Compound & Space group & Theory & Superconducting transition temperature from isotropic Eliashberg theory [K] \\
\hline
monoclinic Sr2CaSi2N2 & P2_1/m & isotropic Eliashberg theory in r²SCAN & 0.0 \\
ScRh3B & Pm-3m & isotropic Eliashberg theory in r²SCAN & 0.0 \\